When cubic hafnium oxide (HfO$_2$) (Pa$\bar{3}$, No. 205) (on the lattice of PtO2) is calculated with MS2, the direction-averaged hole mass m$_h$ (harmonic mean) is 0.921 mₑ and the optical transition energy (median) is 9.449 eV.
When tetragonal Ca2 O4 Zr1 (I4/mmm, No. 139) is calculated with PBEsol, the direction-averaged hole mass m$_h$ (harmonic mean) is 1.365 mₑ.
When Sr2Ta2O7 (Cmc21) (+0.75% uniaxial strain along [010]) is calculated with r2SCAN (remark: doubtful), the direction-averaged hole mass m$_h$ (harmonic mean) is 1.907 mₑ.
We ran PBEsol+D3 on monoclinic C$_2$H$_9$N$_4$Te$_4$P (Cc, No. 9) (at 2.5 GPa) and found that its direction-averaged hole mass m$_h$ (harmonic mean) is 1.008 mₑ.
We ran LDA on orthorhombic calcium fluoride (CaF$_2$) (Pnma, No. 62) and found that its direction-averaged hole mass m$_h$ (harmonic mean) is 2.041 mₑ, its polycrystalline shear modulus in the Voigt-Reuss-Hill approximation is 42.90 GPa, its E$_{VRH}$ is 113.1 GPa, its ν (Hill average) is 0.318, its longitudinal sound speed in the polycrystalline material is 6.550 km/s and its polycrystalline transverse sound velocity is 3.384 km/s. When CaF2 (Fm-3m) is measured, the Young's modulus is 110 GPa (295.5 K, Hill average of single-crystal constants) and the longitudinal speed of sound is 6800 m/s, or 6.8 km/s. When CaF2 (cubic, Fm-3m) is measured, the Poisson's ratio is 0.29 (polycrystal, 293 K). When CaF2 (fluorite, Fm-3m) is measured, the shear modulus is 42.4 GPa (298 K) and the transverse speed of sound is 3.665 km/s (295.5 K, Hill average of single-crystal constants, pulse ultrasonic).
When ZnSiO3 (R-3c) is calculated with PBEsol, the direction-averaged hole mass m$_h$ (harmonic mean) is 2.028 mₑ.
We ran GLLB-SC on cotunnite (lead chloride) (Pnma, No. 62) (+2.25% shear strain between [010] and [100]) and found that its direction-averaged hole mass m$_h$ (harmonic mean) is 1.932 mₑ.
When carbon dioxide-III (Cmce, No. 64) is calculated with rVV10, the direction-averaged hole mass m$_h$ (harmonic mean) is 2.690 mₑ.
When rhombohedral O12 Sc6 W1 (R$\bar{3}$, No. 148) (-2.4% biaxial strain in the (0001) plane) is calculated with PBEsol, the direction-averaged hole mass m$_h$ (harmonic mean) is 1.195 mₑ and the average in-plane stress (σ$_{xx}$ + σ$_{yy}$)/2 (tensile > 0) is -8.559 GPa.
We ran SCAN+rVV10 on triclinic Cl5 N2 P1 (P1, No. 1) (remark: doubtful) and found that its direction-averaged hole mass m$_h$ (harmonic mean) is 4.923 mₑ.
When monoclinic Mg2 N3 Ta1 (C2/c, No. 15) (+0.75% uniaxial strain along [010]) is calculated with mBEEF, the direction-averaged hole mass m$_h$ (harmonic mean) is 0.608 mₑ, the E(ε) − E(0) is 0.213 meV per atom and the applied uniaxial stress (σ > 0 for tension) is 0.980 GPa.
When monoclinic C$_3$H$_6$O (P2$_1$/c, No. 14) (at 1.5 GPa) is calculated with r2SCAN+D3(BJ), the direction-averaged hole mass m$_h$ (harmonic mean) is 5.019 mₑ.